First-principles data

crystal & symmetry & system & functional & remark & energy barrier for dissociating gaseous H₂O on the surface (r²SCAN) [eV] \\
\hline
Zr₃Cu₄Ge₂ & P6̄2m & (112̄0) surface & r²SCAN & on the Zr2Cu side of (11−20), with the saddle 0.95 eV below the gas & 0.00 \\